{"formula": "Mg3MoN4", "sg": "P-1", "xc": "PBEsol", "volume [Å³ per atom]": 10}
{"formula": "Fe3 Pd15 Th2", "sg": "P4/mmm, tetragonal", "xc": "r²SCAN", "volume [Å³ per atom]": 16}
{"formula": "Mn2IrO4(O2)", "sg": "Pm", "xc": "r2SCAN+U", "volume [Å³ per atom]": 13}
{"formula": "Bi1 O6 Rh1 Ru1", "sg": "Pmn21, orthorhombic", "xc": "r2SCAN+rVV10", "volume [Å³ per atom]": 12}